DFT results

When a C atom (in C2H4; bonded to 2 H and C, and to N of the surface) of reacted C2H4 (inserted into a surface Si-N bond) on amorphous Si3N4 with 4.3 NH2 and 4.3 NH per nm² (coverage 0.86 per nm²) is calculated with HSE06 ΔSCF on r2SCAN+rVV10 geometries (remark: its lab check passed, but had no case like this; one small patch, and a learned potential made the glass; the surface is metastable, as it has a lower form; other products may be lower), the C 1s core-electron binding energy (CEBE) from the adsorbate-free substrate's vacuum level on a scale anchored to one measured line is 289.09 eV.